Simulation summary

rev-vdW-DF2 predicts that the reaction SiH3CH3* → SiH2CH3* + H* on Si-terminated Mo3Si(110) precovered with 17.7 F per nm² (1.35 nm² cell) (remark: this method missed its lab check on clean surfaces' barriers; the surface itself rearranges; the layer rearranges into a higher form than its reference, and a lower one may exist; an adsorbed state may be short-lived) has a reverse activation barrier from the separately adsorbed products of 1.19 eV.